Simulation summary

At the DFT-r2SCAN level, Cs2Sn2O5 (space group C2/m) (remark: doubtful) shows a hole mass (harmonic mean over directions) of 5.240 m_e.
According to GLLB-SC, Sr2Ca2AsBiO (space group I4mm) (remark: doubtful) has a hole mass (harmonic mean over directions) of 0.355 m_e.
At the TASK level, MgCd3S4 (space group R3m) shows a hole mass (harmonic mean over directions) of 0.568 m_e.
At the MS0 level, Cd3SiS2F6 (space group P-3m1) (remark: doubtful) shows a hole mass (harmonic mean over directions) of 3.179 m_e.
According to DFT-r2SCAN, chalcopyrite magnesium silicon diphosphide (space group I-42d) (uniaxial [110] strain of -4.5%) has a hole mass (harmonic mean over directions) of 0.450 m_e, an energy relative to the unstrained cell of 12.52 meV/atom and a uniaxial stress, positive in tension of -4.320 GPa.
According to rVV10, L-cysteine form I (C3H7NO2S) (remark: doubtful) has a hole mass (harmonic mean over directions) of 4.944 m_e.
At the DFT-PBEsol level, Sn2PbBa2O7 (space group I4/mmm) (external pressure of 10 GPa) shows a hole mass (harmonic mean over directions) of 1.794 m_e.
According to optB86b-vdW, SiO2 (space group P21/c) (-2.25% biaxial strain in the (100) plane) has a hole mass (harmonic mean over directions) of 2.577 m_e.
At the GAM level, wurtzite cadmium(II) selenide (space group P63mc) (shear strain of +2.25% between the [11-20] and [0001] directions) shows a hole mass (harmonic mean over directions) of 0.185 m_e, an energy relative to the unstrained cell of 0.635 meV/atom and a shear stress of 0.273 GPa. Experiment gives unstrained CdSe (P63mc) a hole mass of 0.6 m_e (density-of-states).
According to DFT-PBEsol, rubidium germanium trichloride (RbGeCl3) (space group Amm2) has a hole mass (harmonic mean over directions) of 0.089 m_e and an energy relative to the R-3 structure of -30.65 meV/atom.
At the DFT-r2SCAN level, ZnCd4Se2Te3 (space group Cm) shows a hole mass (harmonic mean over directions) of 0.455 m_e.
According to r²SCAN+D3(BJ), ordered Zr0.25Ti0.75S2 (space group R-3m) has a hole mass (harmonic mean over directions) of 0.263 m_e, a shear modulus (Hill average) of 20.64 GPa, a Young's modulus (Hill average) of 52.91 GPa, an elastic constant C11 of 149.0 GPa and an elastic constant C12 of 30.23 GPa.